* freestanding (001)-oriented HfO2 thin film 8 cation layers thick, cut from the ferroelectric orthorhombic Pca2_1 phase, polar axis along c, 2 H2O adsorbed on each surface and 1 H⁺ transferred from the positive to the negative surface per 26 Å² cell: r2SCAN on r2SCAN+rVV10 geometries (remark: not checked against measurements; sensitive to the arrangement of H) difference in vacuum energy level, positively poled face minus negatively poled face 0.90 eV
* freestanding (111)-oriented ZrO2 thin film 8 cation layers thick, cut from the ferroelectric orthorhombic Pca2_1 phase, polar axis along c, 4 H2O adsorbed on each surface and 1 H⁺ transferred from the positive to the negative surface per 46 Å² cell: PBEsol on r2SCAN+rVV10 geometries (remark: not checked against measurements; some molecules are loosely bound and turn easily; sensitive to the arrangement of H) difference in vacuum energy level, positively poled face minus negatively poled face 0.92 eV